Computed values

triclinic SiGe3O8 (P1, No. 1)
functional: vdW-DF3-opt1
remark: doubtful: it includes the strain energy of another functional's geometry
enthalpy of mixing ΔH_mix from the I-4 end members SiO2 and GeO2: 7.892 meV atom⁻¹

PbGe2Te3 (Cm), -2% biaxial strain in the (001) plane
functional: SevenNet-0 (machine-learned potential)
atomic volume: 30.6 Å^3/atom

NaHS (C2)
functional: HSE06
calculated direct gap E_g,dir: 4.402 eV

rhombohedral KNaO6At2 (R3, No. 146)
functional: PBEsol
atomic volume: 15.6 Å^3/atom

cubic TaNb (Fd-3m, No. 227)
functional: PBEsol
average DOS within approximately ±0.2 eV of the Fermi level: 1.373 states/eV per atom
Fermi velocity averaged over the Fermi surface: 5.551 10⁵ m/s
Hill shear modulus: 56.71 GPa
Young's modulus (Voigt–Reuss–Hill average): 155.1 GPa
single-crystal elastic constant C11: 287.0 GPa
single-crystal elastic constant C12: 149.9 GPa

WSTe (R3m)
functional: RS-DDH
calculated electronic band gap: 0.99 eV

In2CoNiSb2 (R3m), +0.5% biaxial strain in the (10-10) plane
functional: r2SCAN
atomic volume: 19.7 Å^3/atom

tetragonal Co5Al4Si (P4/mmm, No. 123)
functional: PBEsol+SOC
total magnetic moment per atom: 0.11 μB per atom

hexagonal Hf5ZrO6 (P-6, No. 174), sheared by +4.5% between the [1-100] and [0001] axes
functional: N12
average DOS within approximately ±0.4 eV of the Fermi level: 0.059 states/eV per atom
total energy per atom referenced to zero strain: 11.42 meV atom⁻¹
shear stress component: 6.699 GPa

LiHfIrGe (F-43m)
functional: LAK
hole effective mass (harmonic mean over directions): 0.607 m₀

tetragonal MoRh6Al (P4/mmm, No. 123)
functional: HSE06
atomic volume: 13.6 Å^3/atom

WZ AlAs
functional: PBEsol
lowest zone-center optical phonon frequency (negative if imaginary): 67.03 1/cm
orientation-averaged phonon thermal conductivity at room temperature: 59.83 W/m-K
phonon thermal conductivity perpendicular to the c-axis at room temperature: 59.71 W/m-K
κ_ph ∥ c at room temperature: 60.08 W/m-K
κ_l,avg (300 K, no isotope scattering): 59.83 W/m-K
experiment: AlAs (F-43m): thermal conductivity = 0.91 W/(cm K), thermal conductivity = 0.8 W/(cm K), or 80 W/(m K) (300 K)

tetragonal Zn3TeN4 (I-42m, No. 121)
functional: PBEsol
calculated direct gap E_g,dir: 0.296 eV

hexagonal La2TeS (P63/mmc, No. 194)
functional: PBEsol
remark: without LO-TO splitting
maximum zone-center phonon frequency (no LO-TO splitting): 279 1/cm

rhombohedral BaPdH6 (R-3m, No. 166)
functional: PBEsol
electron effective mass: 0.36 m₀

hexagonal LiSrBi (P63/mmc, No. 194)
functional: PBEsol
hole effective mass (harmonic mean over directions): 0.094 m₀
Hill shear modulus: 26.50 GPa
Young's modulus (Voigt–Reuss–Hill average): 62.34 GPa
single-crystal elastic constant C11: 75.91 GPa
single-crystal elastic constant C12: 13.20 GPa